First-principles data

With vdW-DF3-opt2, we obtain for Sb on the Ta site in TaO in Pm-3m, #221 (site fraction 1/12) (remark: doubtful: the average over energy may be far from the value at the Fermi level itself, and can even change the other way) an electronic DOS in a window of about ±0.4 eV centered on the Fermi energy of 0.300 states/eV per atom.
With GGA-PBEsol, we obtain for Ir12CoNi2 in I4/m an electronic DOS in a window of about ±0.4 eV centered on the Fermi energy of 1.143 states/eV per atom, a degree of spin polarisation around E<sub>F</sub> of -1.45 %, a largest local spin magnetic moment μ<sub>spin</sub> of 1.164 μ_B and an E<sub>mix</sub> (ref. Ir<sub>4</sub>Ni and Ir<sub>4</sub>Co, both I4/m) of -0.092 meV per atom.
With GGA-PBEsol, we obtain for Mn on the Fe site in Fe<sub>3</sub>Te<sub>8</sub> in R-3, #148 (site fraction 1/9) an electronic DOS in a window of about ±0.4 eV centered on the Fermi energy of 0.734 states/eV per atom, a total magnetization of the cell of 6.138 μ_B and a largest local spin magnetic moment μ<sub>spin</sub> of 2.487 μ_B.
Calculations on Pb on the Ge site in Ti<sub>5</sub>Ge<sub>3</sub> in P6<sub>3</sub>/mcm, #193 (site fraction 1/12) with r2SCAN meta-GGA yield an electronic DOS in a window of about ±0.4 eV centered on the Fermi energy of 0.696 states/eV per atom.
Calculations on a neutral N interstitial in ZrAsS in C2/m (30-atom cell) with DFT-LDA yield an electronic DOS in a window of about ±0.4 eV centered on the Fermi energy of 0.148 states/eV per atom.
With WC, we obtain for Na on the Zr site in AlB2-type ZrB<sub>2</sub> (with 25% sodium) an electronic DOS in a window of about ±0.4 eV centered on the Fermi energy of 0.241 states/eV per atom.
Calculations on Hf on the Nb site in α-Pd<sub>3</sub>Nb (site fraction 1/9) with r2SCAN meta-GGA yield an electronic DOS in a window of about ±0.4 eV centered on the Fermi energy of 0.447 states/eV per atom.
With GGA-PBEsol, we obtain for neutral interstitial Ag in In<sub>3</sub>AgY<sub>3</sub>Ge<sub>2</sub> in P31m, #157 (27-atom supercell) an electronic DOS in a window of about ±0.4 eV centered on the Fermi energy of 0.457 states/eV per atom.